1. amorphous HfO2 with a surface OH density of 6.7 nm⁻², O atom (bonded to C, and to Hf of the surface) of intact adsorbed HCOOH, coverage 0.84 per nm²: r²SCAN on r²SCAN+rVV10 geometries (remark: one small patch, and a learned potential made the glass; at best metastable, as a reacted form is lower; less sure, as electrons probably drifted into a level that the hole pulls down) O Bader charge (core-hole state, incl. hole charge) -0.70 e, core-hole-induced increase in the adsorbate's Bader electron count (overestimates CT) 0.17
2. clean Ru(0001), C atom (in CH3; bonded to 3 H, and to 3 Ru of the surface) of reacted Hf(MeCp)2Me(OMe) (split into C13H17HfO (on Ru) and CH3 (on Ru)), coverage 0.63 per nm²: PBEsol ΔSCF on r²SCAN+rVV10 geometries (remark: not checked against measurements; other products may be lower) core-level C 1s binding-energy shift (relative to C bonded to 3 H and Hf in gaseous Hf(MeCp)2Me(OMe), after adding the adsorbate-free surface's work function) 1.23 eV
3. RhSb (Pnma), r2SCAN structure, axes b < a < c: HSE06 ⟨vF⟩ 6.69 ×10⁵ m/s
4. CH3C(O)CHCCH* → CH3CCHCCH* + O* on Al/Ir-terminated IrAl(110): harmonic transition-state theory on rev-vdW-DF2 (remark: this method missed its lab check on barriers) log10(kf/s⁻¹) at 200 °C 1.9, log10(kf/s⁻¹) at 300 °C 3.8, log10(kf/s⁻¹) at 400 °C 5.0, log10 of the reverse rate coefficient in s⁻¹ per surface site at 300 °C, for unit coverages of the reacting species 3.8
5. In3AlAs4 (indium aluminum arsenide) (P-43m), substitutional Mg impurity at the In site, an ordered alloy, with the pure elements as reservoirs: rev-vdW-DF2 with HSE06 band edges (remark: not checked against measurements) formation energy with the Fermi level at midgap -0.28 eV, q minimizing the formation energy E_f(q) at EF = Eg/2 above the VBM -1 e
6. (111)-oriented TiN with O on every N site of the next growth layer and H attached to one of every three such O atoms, C atom (bonded to 3 H and O; one of 4 alike) of intact adsorbed Hf(OMe)4, coverage 1.08 per nm²: RPBE ΔSCF on r²SCAN+rVV10 geometries (remark: its lab check passed, but had no case like this; an idealized termination; the hole is probably overscreened in this small cell) C 1s binding energy (referenced to the Fermi level, calibrated to one measured line) 287.45 eV
7. fluorinated anatase TiO2(101), with 5.2 terminal F and 5.2 bridging F per nm²: HSE06 ΔSCF on r²SCAN+rVV10 geometries (remark: its lab check passed, but had no case like this; its calibration, in a metal, may not carry over) vacuum-referenced Ti 2p3/2 XPS binding energy of the interior component at a depth of roughly 8 Å (calibrated to a single measured peak) 465.60 eV
8. Al3Sc intermetallic (Pm-3m), hafnium on an aluminum site at an antiphase domain boundary lying on (111), with a shift of 1/2[1-10]: RPBE on r²SCAN geometries (remark: not checked against measurements) segregation energy at the site closest to the fault plane (negative = bound) -0.322 eV, E_seg at the most stable site near the fault, negative for binding -1.437 eV
9. AlN (aluminum nitride) (P6_3mc), Zn solute atom at an Al lattice site near the I1 SF on (0001), charge -1: HSE06 on r²SCAN geometries (remark: not checked against measurements) dopant segregation energy at the site closest to the fault plane, taken from the side of the polar fault with the lower dopant energy, negative values meaning segregation is favored 0.176 eV, dopant segregation energy at the most favorable site near the fault, taken from the side of the polar fault with the lower dopant energy, negative values meaning segregation is favored -0.018 eV
10. gas-phase reaction Ru(C2H5)Cp(CO)2 → RuHCp(CO)2 + C2H4: RPBE//PBE0-D3(BJ) (remark: the same calculation in ωB97M-V missed its lab check on main-group barriers; a bond opens before this saddle, over an unknown barrier) transition-state enthalpy relative to reactants at 298 K, one step 186.6 kJ/mol
11. gaseous GeMe3F⁺, doublet, cation of: fluorotrimethylgermane: ωB97X-D3(BJ) center-to-ligand d_min(Ge–C) 1.910 Å, maximum centre-to-ligand Ge–C distance 2.289 Å, internuclear separation R(Ge–F) 1.712 Å, C-Ge-C bond angle (min.) 101 degrees, max. bond angle C-Ge-C 130 degrees, smallest C–Ge–F valence angle 94 degrees
12. O vacancy with added F near the interface of SiO2 on Si0.75Ge0.25(001) strained to Si, 1.8 Å into the amorphous SiO2 from interface 1: HSE06 (remark: one site in one model; shallow levels aren't counted; its depth differs with its charge) stable charge state at the VBM of Si0.75Ge0.25 1 e, q(EF = E_CBM), Si0.75Ge0.25 -1 e
13. In-Ga-Zn oxide (amorphous, 2:1:2 metal atomic ratio), O atom (neighbours Ga at 1.88 Å (which has 5 O), Zn at 1.99 Å (4 O), In at 2.09 Å (5 O)), defect-free, quenched sample 1, 1 eV broadening, energy scale calibrated to ZnO's measured peak: LAK with a full core hole on r²SCAN geometries (remark: such values missed their lab check; a learned potential made the glass) O K-edge absorption onset at a cross section of 0.25 Mb 531.57 eV, center of mass of the O K-edge XAS spectrum between 528 and 548 eV 538.37 eV, photon energy of the 1st of 3 absorption maxima at the oxygen K edge 533.8 eV, position of the 2nd of 3 oxygen K-edge absorption peaks 535.5 eV, O K-edge absorption peak energy (3rd of 3 peaks) 542.9 eV
14. Si–O bond cleavage in Si(OH)3-OSiH3 (a cluster model of SiO2) by H2SO4 in aqueous solution, 3 further explicit waters, etchant at 1 mol/L, its parts already together, associative path: ωB97M-V/C-PCM//B3LYP-D4 (remark: this method missed its lab check) ΔG‡ at 25 °C (maximum rise in G from the reactants or any prior minimum) 65.0 kJ/mol, log₁₀(k_TST/s⁻¹) per bond (25 °C, [preassociated etchant] = 1 M) 1.4
15. amorphous In-Ga-Zn oxide (In:Ga:Zn = 3:1:1), O atom (bonded to 3 In; 2.62 Å from the defect) at interstitial H (charge -1; as H on metal; nearest metals In at 1.9 Å, In at 2.1 Å, In at 2.9 Å, In at 3.2 Å and In at 3.7 Å): r²SCAN (remark: not checked against measurements; a learned potential made the glass; usually not the lowest form at this charge; includes a lasting rearrangement of the glass; without the cell's charged background, about 0.2 eV higher per unit of positive charge; with the core hole its sign may differ) O 1s binding energy shift in the initial-state approximation, relative to the O mean in the pristine film -0.47 eV, initial-state O 1s core-level shift (CLS) from the same atom's binding energy in the pristine structure -0.35 eV
16. acetic acid adsorbed on Si(100)-(2×1), with one Cl on each dimer atom, coverage 0.85 per nm², intact: r²SCAN+rVV10 surface deformation energy 0.27 eV, adsorbate deformation energy 0.02 eV, adsorbate-surface interaction energy relative to the deformed fragments -0.59 eV, dispersion component of the adsorption energy from the nonlocal correlation functional -0.27 eV
17. Ta(N(CH3)2)2(NH3) adsorbed on N-terminated ε-TaN(10-11): rev-vdW-DF2 (remark: this method missed its lab check) ΔE_form (ref. Ta(s), CH4(g), NH3(g), H2(g)) -0.04 eV
18. P21/c-phase Hf0.5Zr0.5O2 with 12.5% of the cation sites taken by La and 6.25% of the anion sites taken by F, stress-free, one quasi-random Hf14Zr14La4O60F4 cell: LDA (remark: not checked against measurements) pseudocubic short-axis length 5.178 Å, intermediate pseudo-cubic cell parameter 5.189 Å, long-axis lattice parameter of the pseudocubic cell 5.324 Å
19. gas-phase reaction NiCp2 + H2 → NiCpH + CpH: transition-state theory on CCSD(T)//PBE0-D3(BJ) (remark: not checked against measurements; the saddle lies below the separated products; a large T1 diagnostic; the program warned about an electronic state; oxidative addition wasn't searched) log10 of the rate per molecule in s⁻¹ at a co-reactant partial pressure of 100 Pa and 200 °C -15.2, log10 of the rate per molecule in s⁻¹ at a co-reactant partial pressure of 100 Pa and 300 °C -11.7, log10 of the rate per molecule in s⁻¹ at a co-reactant partial pressure of 100 Pa and 400 °C -9.2
20. Te-doped InAs (F-43m, 5.6×10²⁰ cm⁻³, 3.12% of As sites substituted), periodic array of neutral dopants, at the undoped r2SCAN+rVV10 lattice, no spin-orbit coupling: r²SCAN (remark: the same calculation in HSE06 missed its lab check) calculated band gap change of the undoped host at the same electron concentration in a jellium background -0.008 eV
21. I* on Al-terminated γ-TiAl(110): detailed balance with unit sticking on rev-vdW-DF2 (remark: this method missed its lab check on binding energies) log10(k_des/s⁻¹) at 200 °C -13.3, log10(k_des/s⁻¹) at 300 °C -8.6, log10(k_des/s⁻¹) at 400 °C -5.3
22. the reaction Ir(EtCp)* → Ir* + (EtCp)* on Ir(211): optB88-vdW//rev-vdW-DF2 (remark: the same calculation in rev-vdW-DF2 missed its lab check; the saddle has no imaginary mode on a rigid slab; the barrier may be too low, as DFT didn't follow the whole path; a much lower path may exist) forward activation barrier from the adsorbed reactant 1.46 eV
23. single Mn adatom on a free-standing pristine GaS monolayer, at its deepest site: r²SCAN+rVV10 distance from the sheet's mid-plane 0.01 Å, Bader charge of Mn 0.29 e, atomic moment of manganese by Hirshfeld analysis 2.90 μB, total magnetization 3 μB, shortest Mn-Ga distance 2.44 Å
24. hydroxylated α-Al2O3(0001), with 15.3 bridging OH per nm², ordered monolayer of the aminosilane C15H35NSi (O-H* + R-SiMe2(NMe2) → O-SiMe2R* + HNMe2, R = undecyl), 3.41 molecules per nm², 2 per cell: rev-vdW-DF2 (remark: this kind of calculation missed its lab check; such changes were mostly too negative) ΔΦ (vacuum level shift, no band bending) 0.45 eV